With ωB97M-V//ωB97X-D3(BJ), we obtain for gaseous S(O)H2 (name: dihydridooxosulfur) (remark: not checked against measurements) an IP_ad of 9.98 eV, an adiabatic EA with the anion optimized to a complex of weakly interacting fragments of 0.82 eV and a VDE (anion optimizes to a loose complex of fragments) of 3.09 eV.
Calculations on the reaction Ru(tmm)(CO)3 → Ru(tmm)(CO)2* + CO (Ru(tmm)(CO)3 = tricarbonyl(trimethylenemethane)ruthenium) at a full inhibitor layer of tris(dimethylamino)(methyl)silane (bound by SiMe(NMe2)3 + H* → SiC5H15N2* + C2H7N; 1.4 per nm²) on amorphous SiO₂ film surface with an areal OH density of 4.1/nm² (10 Pa gas pressure, 1.45 nm² cell) with transition-state theory on rev-vdW-DF2//r²SCAN+rVV10 (remark: not checked against measurements; one patch of a glass that a learned potential made; the slab has a lower form; with estimated vibrations) yield a log10 of the net turnover frequency in s⁻¹ at 150 °C, neglecting competing reactions of -19.0, a log10 of the net turnover frequency in s⁻¹ at 250 °C, neglecting competing reactions of -15.7 and a log10 of the net turnover frequency in s⁻¹ at 350 °C, neglecting competing reactions of -13.5.
With RPBE//r²SCAN+rVV10, we obtain for the reaction (O)2AlEt* + H2O → (O)2Al(OH)* + C2H6 (co-reactant's ligand exchange; following O-H* + AlEt3 → O-AlEt2* + C2H6 and then O-H* + O-AlEt2* → (O)2AlEt* + C2H6; the grafted Al is bonded to one Al, two O and one OH of the surface) on OH-terminated α-Al₂O₃(0001) with a bridging-OH coverage of 15.3 per nm² (in-plane supercell area 1.37 nm²) (remark: not checked against measurements) an E_ads of the unreacted molecule (negative = bound) of -0.27 eV, a ΔE_rxn from the separated reactants to the separated products of -0.95 eV, a reaction energy for the lowest-energy site found, between separated reactants and separated products of -1.49 eV, a reaction energy excluding product desorption (separated reactants to adsorbed products) of -0.81 eV and a desorption energy E_des (gaseous product) of -0.14 eV.
With DFT-r2SCAN, we obtain for a nearest-neighbor V_{Hf}–V_{O} pair in monoclinic hafnium oxide (P2₁/c, #14) (charge-state-specific ground-state geometry) (remark: the supercell may bias an open shell's anisotropy; not checked against measurements) a change in formation energy per unit tensile biaxial strain in the (001) plane for charge state -3 with the Fermi level at the valence band maximum of -133 meV/% and a ∂E_form/∂ε for [100] uniaxial loading with free lateral relaxation, tensile strain positive, charge -3, Fermi energy at the VBM of -161 meV/%.
Calculations on interstitial O in a stack of monoclinic ZrO2(010) between TiN(001) electrodes (2.1 Å from the electrode's outer plane at interface 2, 9.2×10¹³ per cm²) with DFT-PBEsol (remark: one site in one model; the defect moves or rebonds away from this site; includes a wider rearrangement of the stack; the oxide holds a little charge at the Fermi level; only its sign was checked against measurements) yield a shift of the metal/oxide barrier for electrons (positive toward higher effective work function) of 0.11 eV.
With DFT-HSE06, we obtain for oxygen vacancy (V_O) close to the interface between amorphous Al₂O₃ and amorphous SiO₂ (1.2 Å into the amorphous Al2O3 from interface 1, total charge +1, reaction: H in the O vacancy → the vacancy + H on a nearby anion) (remark: one path at one site in one model; an end point may not be fully relaxed; not checked against measurements) a forward reaction barrier of 2.36 eV, a reverse reaction barrier of 0.86 eV and a ΔE_rxn of 1.50 eV.
Calculations on the reaction CCO* → CO* + C* on Ir(111) precovered with 3.9 CO per nm² (slab cell with a surface area of 1.03 nm²) with r²SCAN+rVV10//rev-vdW-DF2 (remark: not checked against measurements) yield a reaction energy with each species adsorbed separately of -0.73 eV.
Calculations on the gas-phase dissociative electron attachment e⁻ + SiHBr2 → SiHBr⁻ + Br with CCSD(T)//ωB97X-D3(BJ) (remark: not checked against measurements) yield a thermochemical threshold at 0 K of 1.27 eV.
With r²SCAN+rVV10, we obtain for the reaction H2O(g) → O(surface) + H2(g) on initially bare Al(100), after adsorbing 12.6 O per nm² (1.27 nm² cell) (remark: this method missed its lab check; a rebuilt layer, which a real surface needn't reach) a mean reaction energy between zero coverage and this coverage of -2.59 eV.
Calculations on hcp-Ru STGB (112̄1)[11̄00] with C solute (0.84 nm² per solute atom) with DFT-r2SCAN (remark: only its sign was checked against measurements; the host has moments that may be an artifact) yield an effect of solute on work of separation, per solute atom, Rice-Wang (positive = cohesion-enhancing, negative = embrittling), without solute rearrangement to other surface sites of -1.30 eV and a change in ideal work of separation per area, solute remaining where cleavage leaves it of -0.25 J m⁻².
Calculations on a pair of neutral Xe and Pt atoms in vacuum (energies in the center-of-mass system, collision at zero impact parameter, lowest state found) with scalar-relativistic PBE0 (remark: not checked against measurements) yield a closest-approach distance at 300 eV of 1.030 angstrom, a closest-approach distance at 1000 eV of 0.772 angstrom and a closest-approach distance at 3000 eV of 0.568 angstrom.
Calculations on the strontium gold germanide SrAu₂Ge₂ (I4/mmm, #139) (r2SCAN-relaxed structure) with LAK yield an average Fermi velocity of 9.88 ×10⁵ m/s.
Calculations on monoclinic (P21/c) ZrO2 with Y on 12.5% of the cation sites and W on 6.25% of the cation sites (stress-free, one quasi-random Zr26Y4W2O64 cell) with r²SCAN+rVV10 yield a unit-cell angle β of 98.9 degrees and a volume per cation of 35.33 Å³.
With DFT-HSE06, we obtain for the Yᵢ defect in silicon-I (charge-state-specific ground-state geometry) (remark: the spin is unsure) a ΔE_form at ε_vol = -1.5% (hydrostatic), q = +1, EF at VBM of 214 meV, a ΔE_form at ε_vol = +1.5% (hydrostatic), q = +1, EF at VBM of -206 meV, a ΔEf at -2% biaxial strain in the (001) plane, lowest-energy defect orientation, q = +1, EF = E_VBM of 382 meV, a ΔEf at +2% biaxial strain in the (001) plane, lowest-energy defect orientation, q = +1, EF = E_VBM of -217 meV, an E_form(ε = -1%) − E_form(ε = 0), uniaxial σ ∥ [110], q = +1, EF = EV, lowest-energy orientation of 142 meV and an E_form(ε = +1%) − E_form(ε = 0), uniaxial σ ∥ [110], q = +1, EF = EV, lowest-energy orientation of -65 meV.
With RPBE//rev-vdW-DF2, we obtain for the reaction Ni(tmeda)Cl2(g) + 2 SiH4(g) → NiSi(s) + tmeda(g) + SiCl2(g) + 4 H2(g) (tmeda: tetramethylethylenediamine) (remark: this method missed its lab check, putting depositions too far uphill) an electronic energy of reaction of -0.70 eV, a reaction free energy at 200 °C with each gas at 1 bar of -2.88 eV, a reaction free energy at 300 °C with each gas at 1 bar of -3.28 eV and a reaction free energy at 400 °C with each gas at 1 bar of -3.69 eV.
Calculations on the reaction O-H* + Ru(acac)2(CO)2 → O-Ru(acac)(CO)2* + Hacac (Ru(acac)2(CO)2 = bis(acetylacetonato)dicarbonylruthenium) on β-Si3N4(0001) with 6.0 OH and 6.0 NH per nm² (1.50 nm² cell, gas at 10 Pa) with transition-state theory on rev-vdW-DF2//r²SCAN+rVV10 (remark: this method missed its lab check on sticking probabilities; the saddle may be that of another motion; the slab has a lower form) yield a log10 of the net turnover frequency in s⁻¹ at 150 °C, neglecting competing reactions of -8.3, a log10 of the net turnover frequency in s⁻¹ at 250 °C, neglecting competing reactions of -7.2, a log10 of the net turnover frequency in s⁻¹ at 350 °C, neglecting competing reactions of -6.5 and a log10 of the net turnover frequency in s⁻¹ at 450 °C, neglecting competing reactions of -5.9.
Calculations on the reaction SiMe2(nBu)(NMe2) → SiMe2(nBu)* + NMe2* (SiMe2(nBu)(NMe2) = butyl(dimethylamino)dimethylsilane) on bare W(110) surface (in-plane cell area 1.13 nm²) with rev-vdW-DF2//r²SCAN+rVV10 (remark: r2SCAN+rVV10 missed its lab check on barriers; a lower path may exist; crowded by its periodic images) yield a transition-state energy relative to the adsorbed state of 0.62 eV and a transition-state energy referenced to the reactants at infinite separation of -0.79 eV.
With r²SCAN+rVV10, we obtain for one Ru atom on free-standing monolayer 1H-WSe2 with two neighbouring empty Se columns (where it lands) (remark: this method missed its lab check) a distance from the sheet's mid-plane of 1.62 angstrom.
With DFT-r2SCAN, we obtain for a Zn atom (bonded to 4 O; 2.88 Å from the defect) at interstitial H (charge -1; as a hydroxyl; nearest metals Ga at 2.4 Å, Zn at 2.5 Å, Zn at 2.5 Å, Zn at 2.9 Å and Ga at 3.1 Å) in low-density a-InGaZnO₄ (ρ = 5.53 g/cm³) (remark: not checked against measurements; a learned potential made the glass; it may ionize in a larger cell; metals trap two of the electrons, and in HSE06 such forms are almost never as stable as charge +1; includes a lasting rearrangement of the glass; without the cell's charged background, about 0.2 eV higher per unit of positive charge; with the core hole its sign may differ) a Zn 1s binding energy shift without final-state effects, relative to the Zn average in the defect-free film of -0.33 eV and an initial-state contribution to the Zn 1s binding energy shift, referenced to the same atom with no defect present of -0.28 eV.
Calculations on Ru on Mo(110)-supported pseudomorphic bilayer Ta (one adatom) with transition-state theory on PBEsol with r²SCAN+rVV10's prefactor (remark: not checked against measurements; the added element's arrangement is assumed) yield an adatom hop rate per path along the easy diffusion direction at 25 °C of 50 s⁻¹, an adatom hop rate per path along the easy diffusion direction at 100 °C of 6600 s⁻¹, an adatom hop rate per path along the easy diffusion direction at 250 °C of 1.7e+06 s⁻¹ and an adatom hop rate per path along the easy diffusion direction at 400 °C of 3.8e+07 s⁻¹.
With TASK on r²SCAN geometries, we obtain for Ge (Fd-3m) with Bi on 0.463% of the Ge sites (2.0×10²⁰ cm⁻³) (periodic array of neutral dopants, at the undoped r2SCAN lattice, no spin-orbit coupling, conduction band edge taken at L) (remark: not checked against measurements; the band edge that is followed isn't the host's outermost in this method) a theoretical bandgap of the undoped material of 0.785 eV.
Calculations on electron-induced heterolytic cleavage of gas-phase Sr(OH) into the Sr cation and the OH anion with r²SCAN-D4//ωB97X-D3(BJ) (remark: not checked against measurements) yield a thermochemical threshold at 0 K of 8.14 eV.
Calculations on gaseous SnI (name: tin monoiodide) with CCSD(T)//ωB97X-D3(BJ) (remark: not checked against measurements) yield an ionisation energy (vertical) of 6.98 eV, an IP_ad of 6.98 eV and an adiabatic EA of 1.53 eV.
Calculations on the reaction Al(EtCp)(CH3)* → Al(EtCp)* + CH3* on Al-terminated RuAl(100) with rev-vdW-DF2 (remark: this method puts whole depositions too far uphill) yield a reaction energy with each species adsorbed separately of 0.50 eV.